triclinic Hg<sub>15</sub>Cd<sub>16</sub>CoO<sub>16</sub>Se<sub>16</sub> (P1)
functional: r2SCAN meta-GGA
volume: 21.3 Å3/atom

tetragonal La<sub>4</sub>In<sub>2</sub>O (I4/mmm)
functional: r2SCAN+rVV10
calculated band gap: 0.00 eV

chalcopyrite CuGaTe2 (I-42d), temperature: 300, carriers: holes, doping: 19
functional: phonons at Γ and the response to a field (r2SCAN+rVV10)
DC dielectric constant specified in the AMSET settings: 13.3
effective polar optical phonon energy: 25 meV

SbSe2 (R-3m), (10-17) surface
functional: r2SCAN+D4
γ<sub>surf</sub>: 0.37 J/m²

Ni2V4O9 (Cc), (11-2) surface
functional: r2SCAN meta-GGA
γ<sub>surf</sub>: 1.31 J/m²

orthorhombic Bi<sub>2</sub>TiO<sub>5</sub> (Cmc2<sub>1</sub>)
functional: r2SCAN meta-GGA
G: 39 GPa
E-modulus: 88 GPa

triclinic MnTi<sub>7</sub>Si<sub>8</sub>O<sub>28</sub> (P1)
functional: r2SCAN+U
volume: 11.1 Å3/atom

monoclinic ordered Tl<sub>3</sub>Te<sub>1.5</sub>S<sub>0.5</sub> (C2/m)
functional: r2SCAN meta-GGA
volume: 33.7 Å3/atom

(20-23) hexagonal ordered Hf<sub>0.5</sub>Zr<sub>0.5</sub> surface (P-6m2)
functional: r2SCAN meta-GGA
γ<sub>surf</sub>: 1.94 J/m²

CsBiCdTe3 (Cmcm), (010) surface
functional: r2SCAN+rVV10
χ (semilocal DFT): 2.15 eV
IE (semilocal DFT): 3.18 eV

Ba5V5O14 (P-3m1)
functional: r2SCAN+U
heat of formation: -2.90 eV/atom

rhombohedral Na<sub>3</sub>GdI<sub>3</sub>Br<sub>3</sub> (R3)
functional: r2SCAN+U ΔSCF, scaled to measurement
estimated position of the lowest-energy 4f–5d absorption of trivalent cerium: 3.35 eV

tetragonal CdSiP<sub>2</sub> (I-42d)
functional: r2SCAN+rVV10
magnetization M: 0.00 μB/atom

cubic ordered GaSb<sub>0.875</sub>P<sub>0.125</sub> (F-43m)
functional: HSE06 hybrid DFT
calculated band gap: 0.27 eV

tetragonal Ag<sub>2</sub>GaBSe<sub>4</sub> (I-4)
functional: HSEsol
calculated E<sub>g</sub>^dir: 1.96 eV
calculated E<sub>g</sub> (with SOC): 1.90 eV
theoretical density: 5.97 g/cc
energy above the convex hull of competing phases: 11 meV per atom

monoclinic ordered AgGaTe<sub>0.4375</sub>Se<sub>0.0625</sub>S<sub>1.5</sub> (C2)
functional: r2SCANh
calculated E<sub>g</sub> (with SOC): 1.94 eV
theoretical density: 5.10 g/cc
energy above the convex hull of competing phases: 23 meV per atom